Task: estimate the DFT (r2SCAN) result for B20 FeGe (P213).
Answer: crystallographic density D_x 8.10 g cm⁻³, cohesive energy E_c 4.16 eV per atom and DOS at the Fermi level 0.302 per eV per atom

Task: estimate the DFT (r2SCAN) result for Y₂MnRh₄B₄ (Fmmm).
Answer: crystallographic density D_x 7.85 g cm⁻³, energy above the convex hull of competing phases 54 meV/atom, cohesive energy E_c 5.97 eV per atom and DOS at the Fermi level 0.33 per eV per atom

Task: estimate the DFT (r2SCAN) result for Mn₂Te₃ (P3̄1c).
Answer: crystallographic density D_x 6.13 g cm⁻³, energy above the convex hull of competing phases 29 meV/atom, cohesive energy E_c 3.11 eV per atom and DOS at the Fermi level 0.34 per eV per atom

Q: What does DFT (r2SCAN) give for Sr₂Fe₃O₆Te (I4̄2m)?
A: The crystallographic density D_x is 3.85 g cm⁻³, the energy above the convex hull of competing phases is 30 meV/atom and the cohesive energy E_c is 5.10 eV per atom.